crystal & symmetry & system & method & remark & result \\
\hline
ordered TaAs$_{0.5}$P$_{0.5}$ & P$\bar{6}$m2 & uniaxial strain ∥ [11$\bar{2}$0]: +3%, transverse dimensions constant & PBEsol & - & mean nearest-neighbor separation 2.552 Å; distance from arsenic to the closest atom in its first coordination shell 2.620 Å; longest As bond length in the first coordination shell 2.632 Å \\
gallium chromium phosphide (GaCrP) & P$\bar{6}$2m & uniaxial strain ∥ [1$\bar{1}$00]: +1.6%, transverse dimensions constant & PBEsol & doubtful: the cell may not be fully relaxed & mean nearest-neighbor separation 2.411 Å; distance from chromium to the closest atom in its first coordination shell 2.360 Å; longest Cr bond length in the first coordination shell 2.391 Å \\
ordered Ta$_{0.25}$Nb$_{0.75}$SSe & P3m1 & (0001) in-plane biaxial strain of +3.6%, no out-of-plane cell relaxation & PBE+D3(BJ) & - & mean nearest-neighbor separation 2.549 Å; distance from selenium to the closest atom in its first coordination shell 2.609 Å; longest Se bond length in the first coordination shell 2.637 Å \\
tantalum cobalt germanide (TaCoGe) & P4/nmm & cell parameters taken from TaPdGe & PBE & - & mean nearest-neighbor separation 2.666 Å; mean distance between the cobalt site and the 9 closest atoms 2.753 Å \\
ordered MgGe$_{0.5}$Si$_{0.5}$N$_{2}$ & Pc & [100], [010] shear strain component = +1.5% & r²SCAN & - & mean nearest-neighbor separation 1.838 Å; distance from germanium to the closest atom in its first coordination shell 1.842 Å; longest Ge bond length in the first coordination shell 1.874 Å \\
indium gallium arsenide (InGa$_{5}$As$_{6}$) & P3m1 & uniaxial strain ∥ [0001]: -3%, transverse dimensions constant & PBEsol & - & mean nearest-neighbor separation 2.429 Å; distance from arsenic to the closest atom in its first coordination shell 2.403 Å; longest As bond length in the first coordination shell 2.580 Å \\
Ru$_{2}$RhNiAl$_{4}$ intermetallic & R$\bar{3}$m & uniaxial strain ∥ [0001]: -3%, transverse dimensions constant & PBE & - & mean nearest-neighbor separation 2.470 Å; distance from rhodium to the closest atom in its first coordination shell 2.499 Å; longest Rh bond length in the first coordination shell 2.573 Å \\
CdCoF4 & Cmmm & on the lattice of MgCoF4 & PBEsol & - & mean nearest-neighbor separation 1.942 Å; mean distance between the cadmium site and the 6 closest atoms 2.102 Å \\